DFT results

bare β-Si3N4(0001), surface Si atom (bonded to 3 N, and to N of the adsorbate; 0.1 Å below the adsorbate-free surface's top heavy atom) beside the adsorbed product of the step Hf(NEtMe)4 → Hf(NEtMe)3* + NEtMe*, coverage 0.67 per nm² | r²SCAN ΔSCF on r²SCAN+rVV10 geometries (remark: its lab check passed, but had no case like this; the surface is metastable, as it has a lower form; the product may have lower forms) | binding energy E$_{b}$ of the silicon 2p3/2 level with respect to the vacuum level of the surface without adsorbates (calibrated to one measured line) 106.18 eV | binding energy offset of the silicon 2p3/2 photoemission peak from the substrate's own peak -0.63 eV | Si 2p3/2 initial-state shift vs. the substrate line -0.62 eV | final-state (screening) contribution to the Si 2p3/2 binding energy shift from the substrate line -0.01 eV
α-cristobalite SiO2(101) with 4.9 single silanols per nm², etch step (*O)2SiF2 + HCl(g) → (*O)SiClF2 + *OH (HCl breaking the Si-O back bond; once the site has reacted with 1 HF), 1.63 nm² cell | transition-state theory on ωB97M-V//r²SCAN+rVV10 with a CCSD(T) cluster correction (remark: r2SCAN+rVV10 missed its lab check on barriers) | common logarithm of the reaction frequency per free site in s⁻¹ at 25 °C, gas supplied at 1 Torr -21.6 | common logarithm of the reaction frequency per free site in s⁻¹ at 250 °C, gas supplied at 1 Torr -11.4 | common logarithm of the reaction frequency per free site in s⁻¹ at 600 °C, gas supplied at 1 Torr -5.9 | log10 of the kinetic constant in s⁻¹ for the adsorbed molecule passing over the barrier at 25 °C -18.5 | log10 of the kinetic constant in s⁻¹ for the adsorbed molecule passing over the barrier at 250 °C -5.5 | log10 of the kinetic constant in s⁻¹ for the adsorbed molecule passing over the barrier at 600 °C 1.4
the reaction C2H4* → 2 CH2* on N/Ti-terminated TiN(100) | optB88-vdW//rev-vdW-DF2 (remark: the same calculation in rev-vdW-DF2 missed its lab check) | activation energy from the adsorbed reactant 2.60 eV | E$_{TS}$ relative to the gas-phase reactant 2.09 eV
monoclinic HfO$_{2}$ [P2$_{1}$/c], H$_\text{i}$-V$_\text{O}$ complex, charge -2, spin 1/2, on the O site with 4 Hf at a mean 2.20 Å, about C1 symmetry, nucleus: Hf with 1 H at 2.05 Å and 6 O at 2.06 to 2.28 Å, 3.22 Å from the atom with the most spin | r²SCAN on HSE06 geometries (remark: hardly checked against measurements for such a metal; the orbital term is left out, and may be large; the isotropic part lacks core polarization) | ¹⁷⁷Hf isotropic hyperfine parameter a$_{iso}$ 13.6 MHz | b(¹⁷⁷Hf) in A∥ = a + 2b 3.36 MHz
polar orthorhombic (Pca21) Hf0.5Zr0.5O2 with Gd on 6.25% of the cation sites, Si on 3.12% of the cation sites and compensating vacancies on 1.56% of the O sites, stress-free, one quasi-random Zr15Hf14Gd2SiO63 cell, uniform polarization reversal with oxygen crossing the cation planes, through Pbcm | DFT-PBEsol (remark: the same calculation in r2SCAN+rVV10 missed its lab check; real films switch at far lower fields) | forward-switching intrinsic E$_{c}$, from the steepest gradient of the energy–polarization path 19.3 MV/cm | homogeneous-switching coercive field from the path's steepest slope, backward 19.9 MV/cm
hydrogenated amorphous silicon carbonitride (SiCN:H) with 39% H (modelled as Si36N22C28H54), reaction Si-N + HBr → Si-Br + H-N of one molecule with one Si-N bond, lowest found in a search over such bonds | rev-vdW-DF2 on r²SCAN+rVV10 geometries (remark: the same calculation in r2SCAN+rVV10 missed its lab check on reaction energies; the glass is a bond-switching model) | net reaction energy E$_{rxn}$ (reference: molecule in vacuum and empty glass matrix, negative values favorable) -1.45 eV
antipolar orthorhombic (Pbca) Hf0.5Zr0.5O2 with Gd on 12.5% of the cation sites and Ta on 12.5% of the cation sites, stress-free, one quasi-random Hf12Zr12Gd4Ta4O64 cell | DFT (LDA) (remark: not checked against measurements) | E − E_Pca2_1 -13.1 meV per formula unit
SnAuCu [I4/mmm] | DFT (r2SCAN) (remark: not checked against measurements) | contribution of open sheets to the total Fermi surface area 94 % | closed electron pocket share of the Fermi surface area 2 % | closed hole pockets, proportion of FS area 4 %
AlNi [Pm$\bar{3}$m], vacancy-mediated Sn diffusion, substituting for Al, as a complex with a vacant Al site | RPBE on r²SCAN geometries (remark: not checked against measurements; an upper bound; activation energies built on it missed their lab check) | migration energy for three-dimensional diffusion 1.97 eV | highest saddle-point energy for solute jumps, relative to the most stable solute–vacancy pair 1.40 eV
transition state of the gas-phase ligand metathesis of ZrF$_{4}$ with SiH$_{2}$Cl$_{2}$ yielding ZrClF$_{3}$ and SiH$_{2}$ClF, singlet reaction channel | ωB97X-D3(BJ) | imag. freq. (abs. value) 166 cm^-1 | sum of Hirshfeld charges on the atoms of the first reactant -0.02 e
F-terminated amorphous Al$_{2}$O$_{3}$ (7.2 F nm⁻²), reaction MoOCl4 → MoOCl3* + Cl*, 1.11 nm² supercell | r²SCAN+rVV10 (remark: this method missed its lab check on barriers; includes a rearrangement of the surface; one patch of a glass that a learned potential made; the slab has a lower form) | energy barrier with respect to the adsorbed state 0.48 eV
surface step RhF$_{6}$* + AlI$_{3}$* → RhF$_{5}$* + AlFI$_{3}$* on the Al/Rh-terminated (110) face of RhAl | rev-vdW-DF2 (remark: this method puts whole depositions too far uphill; an adsorbate has partly split) | reaction energy with each species adsorbed separately -4.43 eV
underdense amorphous InGaZnO$_{4}$ of density 5.53 g/cm³, O atom (bonded to 3 In and 1 Zn; 3.37 Å from the defect) at an O vacancy (charge +2; the missing O was bonded to 1 In, 1 Ga and 1 Zn; nearest metals Zn at 2.4 Å, In at 2.5 Å, Ga at 2.7 Å, Zn at 3.0 Å and In at 3.2 Å) | DFT (r2SCAN) (remark: such values missed their lab check; a learned potential made the glass) | oxygen-17 quadrupolar coupling C_Q -1.81 MHz | asymmetry parameter of the nuclear quadrupole interaction 0.53
NiAs-type BiNi | DFT (r2SCAN) (remark: not checked against measurements) | electron-phonon coupling parameter 0.353 | a-axis transport EPC constant 0.369 | transport electron-phonon coupling strength λ$_{tr}$ for current along c 0.394 | logarithmic average phonon frequency ω$_{log}$ 11.4 meV
vacancy-compensated Sc-doped Pca2₁ HfO$_{2}$, Sc on 6.25% of cation sites and vacancies on 1.56% of O sites, (111) growth plane, -3% biaxial strain, disorder represented by a single quasi-random Hf$_{30}$Sc$_{2}$O$_{63}$ supercell | r²SCAN+rVV10 (remark: not checked against measurements) | mean static k value at fixed strain 19.7 | ε$_{⊥}$ (static, normal to the film plane, fixed strain) 21.1 | mean electronic dielectric constant 4.72 | clamped static relative permittivity along a (long axis) 17.4 | ε$_{22}$(0), electronic plus ionic, at fixed strain 20.3 | polar-axis (c) static dielectric constant, strain-clamped 21.4
bare Ru(0001) surface, (2,4-dimethylpentadienyl)(ethylcyclopentadienyl)ruthenium adsorbed on a full inhibitor layer of bis(dimethylamino)dimethylsilane (bound by SiMe2(NMe2)2 → SiC6H17N2* + ½ H2; 1.9 per nm²), less one molecule per cell,, 1.57 nm² supercell | transition-state theory on rev-vdW-DF2//r²SCAN+rVV10 (remark: not checked against measurements; with estimated vibrations) | molecular desorption activation energy from the local Arrhenius slope at 250 °C 0.97 eV | 150 °C rate constant for desorption as the intact molecule, as log10(k/s⁻¹) 7.3 | 250 °C rate constant for desorption as the intact molecule, as log10(k/s⁻¹) 9.6 | 350 °C rate constant for desorption as the intact molecule, as log10(k/s⁻¹) 11.0
free pair of neutral xenon and bismuth atoms, lowest state found, referenced to the free atoms | scalar-relativistic MP2 (remark: not checked against measurements; lacks spin-orbit coupling, which matters here) | potential energy of interaction with the atoms 2 Å apart 11.43 eV | potential energy of interaction with the atoms 2.2 Å apart 6.071 eV | potential energy of interaction with the atoms 2.4 Å apart 3.439 eV | potential energy of interaction with the atoms 2.6 Å apart 2.206 eV | potential energy of interaction with the atoms 2.8 Å apart 1.525 eV | potential energy of interaction with the atoms 3 Å apart 0.844 eV
rutile TiO2, (110) film at +1% biaxial strain, space group Imma, the ideal rutile cell's axes a ≤ b, single domain at 0 K and fixed strain | r²SCAN+rVV10 with PBEsol's Born charges and ε∞ (remark: this method missed its lab check; its symmetry isn't settled; undoped rutile TiO2 comes out much too soft) | lowest eigenvalue of ε(0) 177 | middle principal value of the diagonalised static permittivity tensor 213 | static relative permittivity ε$_{r}$ (maximum principal value) 640
bare Cu(111), reaction Ru(EtCp)2 → C14H17Ru* + H* (by C-H scission; Ru(EtCp)2 = bis(ethylcyclopentadienyl)ruthenium) at a full inhibitor layer of pyridine (bound by pyridine → C5H4N* + ½ H2; 4.7 per nm²), less one molecule per cell,, 1.48 nm² cell | r²SCAN+rVV10 (remark: an unconfirmed saddle) | transition-state Bader charge of the reacting Cu atom 0.21 e | transition-state Bader charge of the reacting C atom -0.27 e | transition-state Bader charge of the reacting H atom -0.08 e
amorphous In-Ga oxide (In:Ga = 3:1), In atom (bonded to 6 O; to 5 O without the defect; 3.67 Å from the defect) at interstitial H (charge -1; as H on metal; nearest metals In at 1.8 Å, In at 2.1 Å, In at 3.1 Å, In at 3.5 Å and In at 3.7 Å) | DFT (r2SCAN) (remark: such values missed their lab check, which had only other elements; a learned potential made the glass; usually not the lowest form at this charge) | ¹¹⁵In nuclear quadrupole coupling constant (C_Q) 125 MHz | asymmetry parameter of the nuclear quadrupole interaction 0.49
SiMe3(NHSiMe3) adsorbed on amorphous Si2N2O with 1.7 NH2, 3.4 OH and 3.4 NH per nm², non-dissociative adsorption, θ = 0.85 nm⁻² | r²SCAN+rVV10 (remark: one small patch, and a learned potential made the glass; the surface is metastable, as it has a lower form) | deformation energy of the surface 0.03 eV | adsorbate preparation energy 0.03 eV | interaction energy of the deformed adsorbate and surface -0.92 eV | ΔE$_{c}$,nl on adsorption (nonlocal dispersion term) -0.50 eV
Sr single atom on defective free-standing 1H-MoS$_{2}$ monolayer with a seven-atom vacancy (1 Mo + its 6 S neighbours) | r²SCAN+rVV10 (remark: this method missed its lab check; the empty opening is metastable) | adsorption energy at the most stable site, relative to the isolated atom (positive = bound) 5.69 eV | penetration transition-state energy vs. free atom -4.34 eV | formation energy at the most stable site, referenced to bulk Sr -3.71 eV | energy of the penetration transition state referenced to bulk Sr -2.36 eV | ΔE at the most stable site, relative to an adatom on the defect-free sheet -3.96 eV | energy at the through-sheet saddle point with respect to an adatom on the defect-free sheet -2.61 eV
the aqueous cleavage of the Ga-As bond of Ga(OH)2(H2O)-AsH2 (a cluster model of GaAs) by H3PO4, 6 further explicit waters, etchant at 1 mol/L, a path on which the metal first binds the new group | ωB97M-V/C-PCM//B3LYP-D4 (remark: this method missed its lab check; includes the metal's uptake of water; the metal may hold too few waters) | free energy of the pre-reaction complex with respect to the isolated reactants at 25 °C -31.7 kJ mol⁻¹ | ΔG of TS1 for Ga-O bond formation at 25 °C with respect to the separate reactants -16.4 kJ mol⁻¹ | G$_{rel}$ of the 1st intermediate (intact bond, new metal-bound group other than H2O, T = 25 °C, referenced to separated reactants) -62.7 kJ mol⁻¹ | Gibbs free energy of the second transition state (H transfer) relative to the separated reactants at 25 °C 31.6 kJ mol⁻¹ | second-intermediate free energy referenced to the free reactants (bond not yet broken, entering group other than water bonded to the metal, 25 °C) -0.9 kJ mol⁻¹
fourth transition state in the aqueous cleavage of the Si-N bond of Si(NH2)2F-NHSiH3 (a cluster model of silicon nitride) by acid hydrolysis with H3O⁺, 2 further explicit waters, etchant at 1 mol/L, associative path; at this point: 2 H transfers | B3LYP-D4/C-PCM | length of the Si–N bond to the leaving group 1.852 Å | unsigned wavenumber of the imaginary mode 764 cm^-1